Simulation summary

crystal & system & functional & remark & result \\
\hline
O adatom on Si-terminated tetragonal WSi$_2$(112) at an O precoverage of 12.9 nm⁻² & slab area 1.24 × 10⁻¹⁴ cm² per cell & rev-vdW-DF2 & the surface itself rearranges; the layer rearranges into a higher form than its reference, and a lower one may exist; may include a further rebuilding of the surface & smallest bond length between O of the adsorbate and Si of the surface 1.65 Å \\
atomic O adsorbed on Si-terminated Mo3Si(110) precovered with 17.7 Si per nm² & 1.35 nm² cell & rev-vdW-DF2 & the search may have missed a lower arrangement of the layer & smallest bond length between O of the adsorbate and Si of the surface 1.69 Å \\
H2O2 adsorbed on bare β-Si3N4(0001) & coverage 0.67 per nm², intact & r²SCAN+rVV10 & the surface is metastable, as it has a lower form; at best metastable, as a reacted form is lower in r2SCAN+rVV10 & shortest O_ads–Si_surf bond distance 1.81 Å; d$_{min}$(H···N) for O-H···N hydrogen bonds donated by the adsorbate 1.58 Å; largest Δd(O-H) on adsorption 0.067 Å; largest O-O bond length change upon adsorption 0.002 Å \\
OH adsorbed on CsCl-type RuSi(110), Ru/Si termination, O precoverage 13.4 nm⁻² & slab area 0.97 × 10⁻¹⁴ cm² per cell & rev-vdW-DF2 & the surface itself rearranges; the layer rearranges into a lower form than its reference; may include a further rebuilding of the surface & smallest bond length between O of the adsorbate and Si of the surface 1.65 Å; O–H bond distance in the adsorbate 0.97 Å \\